SrHf15O31 [No. 1] by r2SCAN → average QTAIM atomic volume of Sr 15.9 Å³, average QTAIM atomic volume of Hf 10.1 Å³, average QTAIM atomic volume of O 12.8 Å³
CoNi [No. 51] by r2SCAN → ω_p 6.85 eV, root-mean-square Fermi velocity 6.08 ×10⁵ m/s, electrical resistivity times electron MFP 7.94 ×10⁻¹⁶ Ω m², minimum unscreened plasma frequency 6.28 eV, largest principal value of ω_p 7.48 eV, ρλ along the most favorable axis 6.72 ×10⁻¹⁶ Ω m²